Calculated properties

crystal & symmetry & case & theory & remark & result \\
\hline
amorphous GeO2 & - & reaction Ge-O + NH3 → Ge-NH2 + H-O of one molecule with one Ge-O bond, at one 1.76 Å bond picked for a low product, with the attacked Ge bonded to 4 O, and the leaving O to 2 Ge at an angle of 142° to the bond, in the product & r2SCAN+rVV10 & a learned potential made the glass & Ge(attacked)–O(leaving) distance 3.54 Å; Ge–N_mol distance at the attacked Ge 1.81 Å; internuclear distance r from the transferred H to the N of the attacking molecule 1.64 Å; distance between the leaving-group oxygen and the transferring hydrogen 1.01 Å \\
ordered Hf$_{0.5}$Zr$_{0.5}$O$_2$ & Pc & Al–H complex (Al$_{\mathrm{Hf}}$–H$_{\mathrm{i}}$), polar orthorhombic phase, Hf and Zr in alternate (001) planes, charge -1, spin 1/2, about C1 symmetry, nucleus: Zr with 7 O at 2.04 to 2.31 Å, 3.55 Å from the atom with the most spin & PBEsol on HSE06 geometries & hardly checked against measurements for such a metal; this charge is never the stable one; much of the isotropic part may be the PAW potential's error; the isotropic part is numerically unsure by about 3 MHz; the orbital term is left out, and may be large; the isotropic part lacks core polarization & a$_{iso}$(⁹¹Zr) -5.36 MHz \\
reaction of [Sb(OH)$_6$]⁻ with C$_3$H$_4$O$_4$ in water to give [Sb(C$_3$H$_2$O$_4$)(OH)$_4$]⁻ and 2 H$_2$O & - & ligand, in any protonation state: malonate & ωB97M-V/C-PCM//B3LYP-D4 with no outer waters & not checked against measurements, and ωB97M-V/SMD's mean absolute error on binding constants is 9.3 log units & decadic logarithm of K$_{eq}$ at 25 °C 6.2 \\
hafnium impurity at the CSL Σ9 (221)[1$\bar{1}$0] symmetric tilt boundary in fcc copper & - & 0.77 nm² per solute atom & RPBE & only its sign in r2SCAN was checked against measurements & Rice-Wang ΔW$_{sep}$ per solute, most favorable free-surface site on either side of the fracture (< 0 embrittling) 0.12 eV \\
gas-phase protolysis Pt(MeCp)(CH3)3 + CH3SH → Pt(CH3S)(MeCp)(CH3)2 + CH4 & - & - & transition-state theory with Eckart tunneling on PW6B95-D3(BJ)//ωB97X-D3(BJ) & the same calculation in ωB97M-V missed its lab check on rates & log10 of the high-pressure-limit rate constant (cm³ molecule⁻¹ s⁻¹) at 100 °C -33.4; log10 of the high-pressure-limit rate constant (cm³ molecule⁻¹ s⁻¹) at 200 °C -29.5; log10 of the high-pressure-limit rate constant (cm³ molecule⁻¹ s⁻¹) at 300 °C -26.9; log10 of the high-pressure-limit rate constant (cm³ molecule⁻¹ s⁻¹) at 400 °C -25.1 \\
chlorinated monoclinic HfO$_2$($\bar{1}$11) surface at a Cl coverage of 9.2 nm⁻² & - & reaction Hf(OH)4* → Hf vacancy + Hf(OH)4(g) at a top Hf atom (originally bonded to 4 O and 3 Cl), 1.31 nm^2 surface supercell & rev-vdW-DF2//r2SCAN+rVV10 & not checked against measurements; a state may be metastable; includes the strain of a crowded layer; may include a rearrangement of the surface & desorption energy (E$_{des}$) of the etch product 3.68 eV \\
alpha-quartz SiO2 & P3221 & Re on Si's site, charge +1, spin 1, about C2 symmetry, nucleus: O with 2 Si at 1.60 to 1.62 Å, 4.14 Å from the atom with the most spin, mean of 2 alike & DFT-HSE06 & - & ¹⁷O principal hyperfine coupling constant (smallest in magnitude) -0.42 MHz; ¹⁷O HFC principal value A$_{ii}$ (second largest in magnitude) -0.52 MHz; oxygen-17 hyperfine interaction tensor eigenvalue farthest from zero -1.29 MHz; core-polarization contribution to the ¹⁷O isotropic hyperfine coupling constant 0.08 MHz \\
H$_2$O + Si(OH)$_3$(SiH$_2$F) → SiH$_3$F + Si(OH)$_4$ (in water) & - & in pure water, 1 M undissociated molecules, continuum solvation only & DLPNO-CCSD(T)/CBS//B3LYP-D4 plus ωB97M-V/SMD solvation & checked against only a few measurements & change in Gibbs energy on reaction at 25 °C -134.9 kJ mol⁻¹ \\
the gas-phase ligand exchange VCl4 + SiH2I2 → VCl3I + SiH2ClI & - & - & PW6B95-D3(BJ)//ωB97X-D3(BJ) & not checked against measurements & enthalpy barrier at 298 K with respect to the free reactants on the doublet potential energy surface 78.3 kJ mol⁻¹ \\
amorphous In-Ga-Zn oxide (In:Ga:Zn = 2:1:2) & - & Zn atom (bonded to 5 O; to 4 O without the defect; 2.60 Å from the defect) at interstitial H (charge -1; as a hydroxyl; nearest metals Ga at 2.3 Å, Ga at 2.5 Å, Ga at 2.6 Å, Zn at 2.6 Å and In at 2.6 Å) & DFT-r2SCAN & not checked against measurements; a learned potential made the glass; metals trap two of the electrons, and in HSE06 such forms are almost never as stable as charge +1; includes a lasting rearrangement of the glass; without the cell's charged background, about 0.2 eV higher per unit of positive charge; with the core hole its sign may differ & initial-state Zn 1s binding energy relative to the average for zinc in the defect-free film -0.12 eV; Zn 1s binding energy shift without final-state effects, relative to the same atom in the absence of the defect -0.32 eV \\
Al(EtCp) adsorbed on Al/Ru-terminated RuAl(110) & - & - & RPBE//rev-vdW-DF2 & the same calculation in rev-vdW-DF2 missed its lab check & energy of adsorption (negative = exothermic) -2.10 eV; formation energy relative to Al(s), CH$_4$(g) and H$_2$(g) 6.61 eV \\
hydroxylated β-Ga$_2$O$_3$(010) (5.8 terminal OH/nm², 5.8 bridging OH/nm²) & - & C atom (in C9H17N2Zr; bonded to 3 H and N; one of 4 alike) of the adsorbed product of the step O-H* + ZrCp(NMe2)3 → O-Zr(C5H5)(NMe2)2* + HNMe2, adsorbate coverage of 0.73 per nm² & r2SCAN ΔSCF on r2SCAN+rVV10 geometries & not checked against measurements; the product may have lower forms & shift in C 1s binding energy from that of C bonded to 3 H and N in tris(dimethylamido)cyclopentadienylzirconium vapour -0.46 eV; initial-state part of the C 1s shift (relative to C bonded to 3 H and N in gaseous ZrCp(NMe2)3) 0.43 eV; ΔBE_fs of C 1s referenced to C bonded to 3 H and N in gaseous ZrCp(NMe2)3 -0.89 eV \\
Ge(111), with one H on each top Ge atom & - & etch step (*Ge)GeH2(OH) + HF(g) → *GeH + GeH2F(OH)(g) (HF breaking the last Ge-Ge back bond), 1.25 nm² cell & HSE06-D3(BJ)//r2SCAN+rVV10 & not checked against measurements & initial-state adsorption energy E$_{ad}$ (negative for binding) -0.51 eV; E(separated products) − E(separated reactants) 0.13 eV; final-state energy relative to the separated reactants (products still adsorbed) -0.13 eV; E$_{des}$ of the gaseous product 0.26 eV \\
interstitial O in amorphous InGaZnO4 & - & at a site where it rests at charge 0 as a peroxide ion, with O bonded to Ga at 1.94 Å, Ga at 2.32 Å, and O bonded to Ga at 1.89 Å, Zn at 2.27 Å, Zn at 2.36 Å, Fermi level at the conduction band minimum, against ½O2 & DFT-r2SCAN & a learned potential made the glass; not checked against measurements, and a related check on crystals missed; one site in one model & defect formation energy, q = -2 -1.07 eV \\
gaseous Zn(NEt2) & - & name: (diethylamido)zinc & binary-encounter-Bethe (BEB) theory on G0W0 levels//ωB97X-D3(BJ) & not checked against measurements & electron-impact total ionization cross section (TICS) at 8 eV 0.112 Å²; electron-impact total ionization cross section (TICS) at 10 eV 0.806 Å²; electron-impact total ionization cross section (TICS) at 12 eV 1.49 Å²; electron-impact total ionization cross section (TICS) at 15 eV 3.30 Å²; electron-impact total ionization cross section (TICS) at 20 eV 6.91 Å²; electron-impact total ionization cross section (TICS) at 30 eV 12.2 Å² \\
amorphous oxide with a metal composition of In:Ga:Zn = 3:2:1 & - & O atom (bonded to 3 In and 1 Zn at 2.13 to 2.17 Å), defect-free, melt-quenched sample 3 & DFT-r2SCAN & such values missed their lab check; a learned potential made the glass & ¹⁷O QCC (C_Q) -2.42 MHz; asymmetry parameter η of the electric field gradient tensor 0.60 \\
Al(CH$_3$)$_2$Cl* → Al(CH$_3$)Cl* + CH$_3$* on Al/Sc-terminated Al$_3$Sc(111) with 10.3 Sc/nm² preadsorbed & - & cell cross-section 1.16 nm^2 & optB88-vdW//rev-vdW-DF2 & the same calculation in rev-vdW-DF2 missed its lab check on clean surfaces' barriers; the barrier may be too high, as the path starts above the reactants' lowest state; the clean surface's value is doubtful & change in transition-state energy from the clean surface, with both energies relative to the gas -1.36 eV \\
layered hexagonal GaN alloyed with Be and Ti (4.17% and 4.17% of the cation sublattice, respectively), flat layers imposed & - & fully relaxed, single Ga$_{44}$Be$_2$Ti$_2$N$_{48}$ SQS & DFT-r2SCAN & not checked against measurements & energy referenced to the wurtzite polymorph 440.1 meV per formula unit \\
zinc blende AlN with Li on 8.33% of the cation sites and Ti on 16.7% of the cation sites & - & stress-free, one quasi-random Al36Ti8Li4N48 cell & DFT (LDA) & the same calculation in HSE06 missed its lab check & computed bandgap energy (counting any defect levels) 0.2 eV \\
reaction Cu(hfac)2(g) + 5/2 [AlH(CH3)2]3(g) → CuAl(s) + Al(hfac)(CH3)2(g) + 11/2 AlH2(CH3)(g) + 7/2 CH3CCH(g) + 2 CO(g) + 6 HF(g) & - & hfac: hexafluoroacetylacetonate & optB88-vdW//rev-vdW-DF2 & this method missed its lab check, putting depositions too far uphill & electronic energy change of the reaction, ΔE 12.63 eV; Gibbs free energy change at 200 °C for gaseous reactants and products each at 1 bar 0.84 eV; Gibbs free energy change at 300 °C for gaseous reactants and products each at 1 bar -1.34 eV; Gibbs free energy change at 400 °C for gaseous reactants and products each at 1 bar -3.50 eV \\
GaF$_3$(01$\bar{1}$2) with a single GaF$_3$ unit added & - & reaction Ga(OCH3)2* + F* → GaF(OCH3)2(g) at the added Ga atom (originally bonded to 6 F), 2.01 nm^2 surface supercell & RPBE//r2SCAN+rVV10 & not checked against measurements & desorption energy (E$_{des}$) of the etch product 1.47 eV \\
Ni(CH$_2$CHCH$_2$)$_2$* → Ni(CH$_2$CHCH$_2$)(CH$_2$CHCH)* + H* step on Ni-terminated δ-Ni$_2$Si (100) (indexed with b < a < c) bearing a precoverage of 22.9 Ni per square nanometre & - & cell cross-section 1.05 nm^2 & harmonic transition-state theory on RPBE//rev-vdW-DF2 & the program warned about an electronic state; may be too fast, as any rise to the separated fragments isn't counted & log10 of the reactive sticking probability at 300 °C 0.0 \\
cubic Sc$_2$O$_3$ & Ia$\bar{3}$ & F–N complex (F$_{\mathrm{O}}$–N$_{\mathrm{O}}$), net charge 0 e & DFT-r2SCAN & such values missed their lab check, which had only other elements & initial-state Sc 2p BE shift vs. the perfect crystal (avg. of 2 atoms, 1.7 Å from defect center) -0.32 eV; Sc 2p binding energy shift relative to defect-free bulk in the initial-state approximation (single atom 2.9 Å from the defect centre) 0.16 eV; initial-state Sc 2p core-level binding-energy shift relative to the perfect crystal (single atom 3.1 Å from the defect center, lower value of the 2 inequivalent sites at that distance) -0.48 eV; Sc 2p BE(defective) − BE(pristine), initial state only, single atom, higher-valued of 2 kinds of site at 3.1 Å from the defect centre 0.19 eV; Sc 2p binding energy shift relative to defect-free bulk in the initial-state approximation (single atom 3.2 Å from the defect centre) -0.44 eV \\
gas-phase dissociation Cr(CO)4(NCMe)⁻ (rearranged) → Cr(CO)3(NCMe)⁻ + CO & - & NCMe: acetonitrile & ωB97M-V//ωB97X-D3(BJ) & not checked against measurements; the double hybrid and the other functionals disagree; the ion may have a lower form & dissociation energy at 0 K 0.80 eV \\